First-principles data

With r²SCAN+SOC, we obtain for mobile holes (h⁺) in ScCuBaTeSe<sub>2</sub> (Cmcm, no. 63) (remark: The undoped crystal's own electrons and holes change the coefficient by 10 μV/K or more up to 10¹⁸ per cm³ at 600 K and up to 10¹⁹ at 900 K, and the second set's often at heavier doping and lower temperature too. Those values hang on the gap, and on giving electrons and holes the same relaxation time. r2SCAN usually makes a gap too narrow. HSE06 gives these bands a gap of 0.93 eV) a Seebeck coefficient at 600 K (doping 1e+18 per cm³) of 426 μV/K, a Seebeck coefficient at 600 K (doping 1e+19 per cm³) of 326 μV/K, a Seebeck coefficient at 600 K (doping 1e+20 per cm³) of 153 μV/K and a Seebeck coefficient at 600 K (doping 1e+21 per cm³) of 53 μV/K.